Simulation summary

- Ni3InAl2 [P4/mmm]: PET-OMat-S (machine-learned potential) Voigt–Reuss–Hill shear modulus 62.59 GPa, polycrystalline Young's modulus (Hill) 163.1 GPa, elastic stiffness constant C11 186.2 GPa, elastic stiffness constant C12 125.2 GPa, elastic stiffness constant C13 102.0 GPa, elastic stiffness constant C33 213.2 GPa
- Cd2Zn4S2TeSe3 [C2]: Stillinger-Weber (force field) Voigt–Reuss–Hill shear modulus 19.54 GPa, polycrystalline Young's modulus (Hill) 53.96 GPa, largest normal-mode wavenumber at the simulation cell's Brillouin-zone center 396.4 cm-1, Voigt-Reuss-Hill Poisson ratio ν_VRH 0.381, longitudinal wave velocity of the polycrystalline aggregate 4.298 km/s, v_t (polycrystal) 1.886 km/s